- CuGaI4 (I-4), free holes: HSE06 + SOC Seebeck coefficient α for a doping density of 1e+18/cm³ at 600 K 643 μV/K, Seebeck coefficient α for a doping density of 1e+19/cm³ at 600 K 445 μV/K, Seebeck coefficient α for a doping density of 1e+20/cm³ at 600 K 254 μV/K, Seebeck coefficient α for a doping density of 1e+21/cm³ at 600 K 98 μV/K